| Formula | Symmetry | Theory | Remark | Magnetic moment [μB/atom] |
|---|---|---|---|---|
| sodium palladium fluoride (NaPdF4) | P21/c | r2SCAN | - | 0.00 |
| calcium manganese oxide (CaMn3O6) | R3 | r2SCAN | - | 0.00 |
| NiRhZnAl intermetallic | F-43m | r2SCAN | - | 0.00 |
| chromium zinc carbide (Cr3ZnC) | R-3m | r2SCAN | - | 0.00 |
| potassium chromium sulfide (K3Cr4S8) | R3m | r2SCAN | the magnetic order is undecided | 0.73 |
| calcium magnesium cadmium arsenide (Ca2Mg3CdAs4) | P3m1 | r2SCAN+rVV10 | - | 0.00 |
| ScVNi2Sn2 intermetallic | P-4m2 | r2SCAN | - | 0.00 |
| SbBO4 | I41/amd | r2SCAN | - | 0.00 |